DFT results

At the HISS level, V_Si with 2 H atoms added, near the interface of Si₄O₅N₂ on Si(001) (3.4 angstroms inside the silicon from interface 1) (remark: one site in one model; shallow levels aren't counted) shows an equilibrium charge state at EF = E_VBM of Si of 1 e and a stable charge state with the Fermi level at the conduction band minimum of Si of -1 e.
At the DFT-HSE06 level, an interstitial H atom near the interface of a Si₂N₂O layer on Si(001) (host a-Si₂N₂O, depth from interface 2: 0.1 Å, bonded neighbors: 1 N at q = +1, 1 Si at q = -1) (remark: one site in one model; shallow levels aren't counted; its depth differs with its charge) shows an equilibrium charge state at EF = E_VBM of Si of 1 e and a stable charge state with the Fermi level at the conduction band minimum of Si of -1 e.
At the DFT-HSE06 level, a Si vacancy near the interface of SiO2 on Si(111) (1.9 Å into the Si from interface 1, at a site bonded to 4 Si) (remark: one site in one model; shallow levels aren't counted; a nearby site is lower; a lower state of another sort isn't counted; the carrier is trapped on other atoms nearby) shows an equilibrium charge state at EF = E_VBM of Si of 1 e and a stable charge state with the Fermi level at the conduction band minimum of Si of -2 e.
According to HISS, interstitial O near the interfaces of the Si(110)/SiO₂/HfO₂ stack (0.9 Å into the amorphous SiO2 from interface 3, the second interface of SiO2 with HfO2, bonded to 1 Hf + 1 O + 1 Si at charge 0, bonded to 1 Hf + 1 Si at charge -2) (remark: one site in one model; shallow levels aren't counted; includes a wider rearrangement of the stack) has an equilibrium charge state at EF = E_VBM of Si of 0.00 e and a stable charge state with the Fermi level at the conduction band minimum of Si of -2 e.
At the DFT-r2SCAN level, interstitial H near the interfaces of the Si(001)/SiO₂/Hf₀.₅Zr₀.₅O₂ stack (depth 0.7 Å in the amorphous SiO₂, from interface 2 (the first interface between SiO₂ and Hf₀.₅Zr₀.₅O₂), 1 O neighbours in charge state +1, 1 Si in charge state -1) (remark: one site in one model; shallow levels aren't counted; includes a wider rearrangement of the stack; its depth differs with its charge) shows an equilibrium charge state at EF = E_VBM of Si of 1 e and a stable charge state with the Fermi level at the conduction band minimum of Si of -1 e.